Calculated properties

Compound & Case & Method & Remark & Intensity-weighted mean harmonic frequency [1/cm] & ν̃_harm with H replaced by ²H [1/cm] \\
\hline
amorphous SiO2 with 4.1 OH per nm² & band of the symmetric N-C stretch of CH3 bonded to N (2 modes per cell) at the reacting site before the step O-H* + O-Hf(C5H5)(NMe2)2* → (O)2Hf(C5H5)(NMe2)* + HNMe2 (earlier: HfCp(NMe2)3 binds at O-H and loses NMe2 as HNMe2), 1.5 nm² cell & r2SCAN+rVV10 & such values missed their lab check in r2SCAN+rVV10; one small patch, and a learned potential made the glass & 943 & 821 \\